We ran PBE0-D3(BJ) on r2SCAN+rVV10 geometries on the reaction P-O + HF → P-F + H-O of one molecule with one P-O bond in PSG with a 1:8 P:Si atomic ratio (modeled as Si32P4O74) (single representative site, bond length 1.57 Å, bond angle 132° at the leaving O, nearest neighbors 4 O for the attacked P and 1 P and 1 Si for the leaving O) (remark: the glass is a bond-switching model) and found that its calculated Γ-point band gap of the cell before the molecule is introduced is 7.93 eV, its calculated Γ-point band gap of the supercell in the pre-reaction complex is 7.95 eV and its calculated Γ-point electronic gap of the cell in the reaction's final state is 7.88 eV.

We ran PBE0-D3(BJ) on r2SCAN+rVV10 geometries on the reaction La-O + H2O → La-OH + H-O of one molecule with one La-O bond in vitreous La2Si2O7 (one 2.75 Å bond, chosen for its low-lying saddle point, between the attacked La (bonded to 8 O) and the leaving O (bonded to 1 Si and 2 La, at 92° and 98° to the bond)) (remark: a learned potential made the glass) and found that its calculated Γ-point band gap of the cell before the molecule is introduced is 6.59 eV and its calculated Γ-point band gap of the supercell in the pre-reaction complex is 6.72 eV.